First-principles data

According to optB88-vdW//r2SCAN+rVV10, the reaction [C5H7O2]* + HfCp2Cl2 → Cl* + [C5H7O2]Hf(C5H5)2Cl* (HfCp2Cl2 = dichlorobis(cyclopentadienyl)hafnium) at a full inhibitor layer of acetylacetone (enol) (bound by Hacac + OH* → C5H7O2* + H2O; 3.3 per nm²) on amorphous HfO2 surface bearing 6.7 OH groups per nm² (A = 1.19 nm² per cell) (remark: not checked against measurements; one patch of a glass that a learned potential made) has a reaction energy (from the separated reactants to the adsorbed products) of -0.15 eV.
At the rev-vdW-DF2 level, the reaction Co(iPr-amd)2* → Co(iPr-amd)* + iPr-amd* on Co(0001) (iPr-amd: N,N'-diisopropylacetamidinate) (remark: this method puts whole depositions too far uphill) shows a reaction energy (each species adsorbed separately) of -0.56 eV.
At the optB88-vdW//rev-vdW-DF2 level, RuCl2(CO)3* + H* → RuCl(CO)3* + HCl* on Ru/Si-terminated CsCl-type RuSi(110) (remark: this method puts whole depositions too far uphill) shows a reaction energy (each species adsorbed separately) of 0.58 eV.
At the rev-vdW-DF2 level, cleavage of CH2NH* into CH2* and NH* on MnP-type RhSi(011) terminated by Si (axis convention b < a < c) (remark: not checked against measurements) shows a reaction energy (each species adsorbed separately) of 0.65 eV.
At the rev-vdW-DF2 level, I abstraction from adsorbed cyclo[CH(SiI3)CHCHCHCH] giving adsorbed cyclo[CH(SiI2)CHCHCHCH] and adsorbed I on Si-terminated C54-TiSi2(111) (remark: not checked against measurements) shows a reaction energy (each species adsorbed separately) of -1.04 eV.
At the optB88-vdW//rev-vdW-DF2 level, loss of a C atom from CCCHCHCC* to the Mo(110) surface, leaving CCHCHCC* + C* (remark: not checked against measurements) shows a reaction energy (each species adsorbed separately) of -0.08 eV.
At the r2SCAN+rVV10//rev-vdW-DF2 level, conversion of surface-bound cyclo[CCH(O)CH2CH2CCHCHCH] to cyclo[C(O)CCHCHCHCCH2CH2] by O adatoms, with OH* as co-product, on Rh(211) (remark: not checked against measurements; the slab's lower magnetic state isn't used) shows a reaction energy (each species adsorbed separately) of -0.43 eV.
At the RPBE//rev-vdW-DF2 level, CH2CH* dissociation to CH2* and CH* on the silicon-terminated hexagonal MoSi2(10-11) surface (remark: not checked against measurements) shows a reaction energy (each species adsorbed separately) of -0.22 eV.
According to optB88-vdW//rev-vdW-DF2, the reaction RuO(dmpd)* → Ru(dmpd)* + O* on Ru(10-15) (dmpd: 2,4-dimethylpentadienyl) (remark: this method puts whole depositions too far uphill) has a reaction energy (each species adsorbed separately) of -0.56 eV.
According to rev-vdW-DF2//r2SCAN+rVV10, the reaction Si2H5* → SiH(SiH3)* + H* (decomposition of an adsorbed fragment; the group's H moves to a surface Si atom that is two bonds from its site, and its Si atom bonds to a surface Si atom that is two bonds from its site) at the two atoms of one dimer (Si-Si2H5 and Si-H) on otherwise clean Si(001)-2×1 (2.36 nm² cell) (remark: not checked against measurements; a bare dimer is flat rather than buckled in some state; other bonds change too) has a reaction energy of -0.33 eV.
According to HSE06-D3(BJ)//r2SCAN+rVV10, the reaction O-H* + Ge2H6 → O-GeH3* + GeH4 on amorphous SiO2 surface bearing 4.1 OH groups per nm² (A = 1.45 nm² per cell) (remark: not checked against measurements; one patch of a glass that a learned potential made; the slab has a lower form) has a reaction energy (from the separated reactants to the adsorbed products) of -0.52 eV, a reaction energy (from the separated reactants to the separated products) of -0.09 eV and a desorption energy of the gaseous product of 0.42 eV.
At the RPBE//rev-vdW-DF2 level, the reaction Ta(NH2)F* → Ta(NH)F* + H* on N-terminated ε-TaN(10-11) (remark: this method puts whole depositions too far uphill) shows a reaction energy (each species adsorbed separately) of -0.91 eV.